HfZrO4 (Pc), Ta on Hf's site next to Y on Hf's site, an ordered alloy
functional: DFT-r2SCAN
remark: some electrons of Ta_Hf–Y_Hf(-5) may be the host's own; Ta_Hf–Y_Hf(-5) may not be converged; some electrons of Ta_Hf(-4) may be the host's own
E_b ((Ta(Hf)-Y(Hf)) (q = -5) from Ta(Hf) (q = -4) + Y(Hf) (q = -1), energy cost of separating the pair): -0.32 eV

GaN, As-vacancy pair (As(N)–V(Ga))
functional: DFT-HSE06
remark: As_N–v_Ga can rearrange into a lower defect
E_b (Fermi level at the conduction band minimum, energy cost of separating the pair): 1.82 eV

Si, Ge-Sb pair (Ge(Si)–Sb(Si))
functional: DFT-HSE06
E_b (Fermi level at the valence band maximum, energy cost of separating the pair): 0.02 eV
E_b (Fermi level in the middle of the gap, energy cost of separating the pair): 0.02 eV
E_b (Fermi level at the conduction band minimum, energy cost of separating the pair): 0.02 eV
E_b (neutral pair from neutral constituents, energy cost of separating the pair): 0.02 eV

AlN, Sc-Zr pair (Sc(Al)–Zr(Al))
functional: PBE0
E_b ((Sc(Al)-Zr(Al)) (q = +1) from Sc(Al) (q = 0) + Zr(Al) (q = +1), energy cost of separating the pair): 0.01 eV
E_b ((Sc(Al)-Zr(Al)) (q = 0) from Sc(Al) (q = 0) + Zr(Al) (q = 0), energy cost of separating the pair): 0.26 eV
E_b ((Sc(Al)-Zr(Al)) (q = -1) from Sc(Al) (q = 0) + Zr(Al) (q = -1), energy cost of separating the pair): 0.69 eV